At the B3LYP-D4/C-PCM level, the aqueous SiF$_{3}$-CH$_{2}$SiH$_{3}$ + H2O reaction (Si–C cleavage, cluster model of SiC or SiCO) (microsolvated by 3 additional waters, in pure water, associative channel) (remark: this method missed its lab check) shows a ΔG at 25 °C from the lower to the upper of the two points defining the ωB97M-V barrier of 158.1 kJ mol⁻¹.

According to B3LYP-D4/C-PCM, the wet-etch step in which aqueous F⁻ breaks the Si-O bond of Si(OH)$_{3}$-OGe(OH)$_{3}$ (cluster model for SiGe oxide) (3 extra explicit H2O, [etchant] = 1 M, associative pathway) (remark: this method missed its lab check) has a ΔG at 25 °C from the lower to the upper of the two points defining the ωB97M-V barrier of 52.2 kJ mol⁻¹.

At the B3LYP-D4/C-PCM level, the aqueous cleavage of the Ti-N bond of Ti(OH)3-NH2 (a cluster model of the oxidised surface of a nitride of Ti) by HF2⁻ (3 further explicit waters, etchant at 1 mol/L, a path on which the metal first binds the new group) (remark: this method missed its lab check; the metal has fewer neighbors than in many solids, so may react far more easily than its film; the metal may hold too few waters; ωB97M-V's barriers on metals are below measured ones) shows a ΔG at 25 °C from the lower to the upper of the two points defining the ωB97M-V barrier of 27.2 kJ mol⁻¹.

According to B3LYP-D4/C-PCM, acid-promoted hydrolysis of the Si–C linkage in Si(OH)$_{3}$–C(SiH$_{3}$)$_{3}$ (model compound for SiC or SiCO) with aqueous H$_{3}$O⁺ (3 extra explicit H2O, [etchant] = 1 M, associative pathway) (remark: this method missed its lab check; probably too high, as the hydronium must stay beside the bond) has a ΔG at 25 °C from the lower to the upper of the two points defining the ωB97M-V barrier of 184.3 kJ mol⁻¹.

At the B3LYP-D4/C-PCM level, Ge–H bond cleavage in the germanium cluster model Ge(GeH$_{3}$)$_{3}$-H by OH⁻ in aqueous solution (microsolvated by 3 additional H2O, c(etchant) = 1 mol/L, direct path without an adduct) (remark: this method missed its lab check; rough, as its top isn't a saddle; ωB97M-V's barriers for Ge and SiGe are far above those from measured etch rates) shows a ΔG at 25 °C from the lower to the upper of the two points defining the ωB97M-V barrier of 145.6 kJ mol⁻¹.

At the B3LYP-D4/C-PCM level, the reaction of the HF$_{2}$⁻ anion with SiH(SiH$_{3}$)$_{2}$–GeH$_{3}$ (model compound for SiGe) that cleaves the Si–Ge linkage in water (3 extra explicit H2O, [etchant] = 1 M, associative pathway) (remark: this method missed its lab check; a lower path may exist; ωB97M-V's barriers for Ge and SiGe are far above those from measured etch rates) shows a ΔG at 25 °C from the lower to the upper of the two points defining the ωB97M-V barrier of 123.4 kJ mol⁻¹.

According to B3LYP-D4/C-PCM, the NH$_{3}$-aided aqueous reaction of water with the SiO$_{2}$ model cluster Si(OSiH$_{3}$)$_{2}$F-OSiH$_{3}$ that breaks the Si–O bond (3 extra explicit H2O, [etchant] = 1 M, associative pathway) (remark: this method missed its lab check) has a ΔG at 25 °C from the lower to the upper of the two points defining the ωB97M-V barrier of 61.2 kJ mol⁻¹.

According to B3LYP-D4/C-PCM, aqueous-phase oxidation of the silicon–hydrogen bond in SiH$_{2}$F-H by peroxyacetic acid (1 M etchant, +3 explicit H2O, multi-step oxidation) (remark: this method missed its lab check) has a ΔG at 25 °C from the lower to the upper of the two points defining the ωB97M-V barrier of 72.6 kJ mol⁻¹.

According to B3LYP-D4/C-PCM, the aqueous cleavage of the Si-O bond of Si(CH=CH2)(OH)2-OSiH3 (a cluster model of a low-k film or a silane's monolayer) by H3PO4 (3 extra explicit H2O, [etchant] = 1 M, associative pathway) (remark: this method missed its lab check) has a ΔG at 25 °C from the lower to the upper of the two points defining the ωB97M-V barrier of 85.6 kJ mol⁻¹.

According to B3LYP-D4/C-PCM, the aqueous cleavage of the Si-Ge bond of SiH2(GeH3)-GeH3 (a cluster model of SiGe) by HF2⁻ (3 further explicit waters, etchant at 1 mol/L, associative path) (remark: this method missed its lab check; rough, as its top isn't a saddle; ωB97M-V's barriers for Ge and SiGe are far above those from measured etch rates) has a ΔG at 25 °C from the lower to the upper of the two points defining the ωB97M-V barrier of 100.7 kJ mol⁻¹.

At the B3LYP-D4/C-PCM level, Si–O bond cleavage in the low-k organosilicate cluster model Si(CH$_{3}$)(OH)$_{2}$–OSiH$_{3}$ by OH⁻ with N(CH$_{3}$)$_{4}$⁺ in aqueous solution (3 additional explicit water molecules, 1 M preassociated etchant, associative pathway) (remark: this method missed its lab check) shows a ΔG at 25 °C from the lower to the upper of the two points defining the ωB97M-V barrier of 80.1 kJ mol⁻¹.

At the B3LYP-D4/C-PCM level, the aqueous cleavage of the Sn-O bond of Sn(OH)3-OGa(OH)2(H2O) (a cluster model of an oxide of In, Ga, Zn or Sn, such as IGZO or ITO) by HF with H3O⁺ (route starting with metal binding of the new group, in 1 M pre-associated etchant with 3 extra explicit solvent waters) (remark: this method missed its lab check; the metal has fewer neighbors than in many solids, so may react far more easily than its film; the metal may hold too few waters; ωB97M-V's barriers on metals are below measured ones; forms with a further bridge, which can be much lower, were left out) shows a ΔG at 25 °C from the lower to the upper of the two points defining the ωB97M-V barrier of 48.6 kJ mol⁻¹.

At the B3LYP-D4/C-PCM level, aqueous-phase Si–H bond scission by HCl in the native silicon oxide model cluster Si(OSiH$_{3}$)$_{3}$-H (explicit solvation by 3 extra waters, 1 molar etchant in preassociated form, direct channel, not via an adduct) (remark: this method missed its lab check) shows a ΔG at 25 °C from the lower to the upper of the two points defining the ωB97M-V barrier of 143.4 kJ mol⁻¹.

At the B3LYP-D4/C-PCM level, the reaction of the OH⁻ anion with Ge(GeH$_{3}$)(SiH$_{3}$)(OH)–SiH$_{3}$ (model compound for SiGe) that cleaves the Ge–Si linkage in water (3 extra explicit H2O, [etchant] = 1 M, associative pathway) (remark: this method missed its lab check; ωB97M-V's barriers for Ge and SiGe are far above those from measured etch rates) shows a ΔG at 25 °C from the lower to the upper of the two points defining the ωB97M-V barrier of 94.8 kJ mol⁻¹.

At the B3LYP-D4/C-PCM level, In–As bond oxidation in In(OH)$_{2}$(H$_{2}$O)-AsH$_{2}$ (InAs cluster model) by aqueous Cl$_{2}$ (1 M etchant, +3 explicit H2O, multi-step oxidation) (remark: this method missed its lab check; the metal has fewer neighbors than in many solids, so may react far more easily than its film; the metal may hold too few waters; ωB97M-V's barriers on metals are below measured ones) shows a ΔG at 25 °C from the lower to the upper of the two points defining the ωB97M-V barrier of 9.3 kJ mol⁻¹.

According to B3LYP-D4/C-PCM, the cleavage of the Ge–Te bond by H$_{3}$PO$_{4}$ in water for the GeH$_{2}$(OH)-TeGeH$_{3}$ cluster model of GeTe (microsolvated by 3 additional H2O, c(etchant) = 1 mol/L, direct path without an adduct) (remark: this method missed its lab check; the vibrations don't confirm a saddle) has a ΔG at 25 °C from the lower to the upper of the two points defining the ωB97M-V barrier of 82.3 kJ mol⁻¹.